{"formula": "Sc7Si2Te2", "sg": "Imm2", "case": "(010) surface", "xc": "DFT (r2SCAN)", "molecular H2 adsorption energy (DFT, r2SCAN) [eV]": -0.24}
{"formula": "Zr2InC MAX phase", "sg": "P63/mmc", "case": "(0001) surface", "xc": "DFT (r2SCAN)", "molecular H2 adsorption energy (DFT, r2SCAN) [eV]": -0.23}
{"formula": "MnN2W", "sg": "Pbcm", "case": "(001) surface", "xc": "DFT (r2SCAN)", "molecular H2 adsorption energy (DFT, r2SCAN) [eV]": -0.44}
{"formula": "B3CoMn", "sg": "Cmcm", "case": "(010) surface", "xc": "DFT (r2SCAN)", "molecular H2 adsorption energy (DFT, r2SCAN) [eV]": -0.24}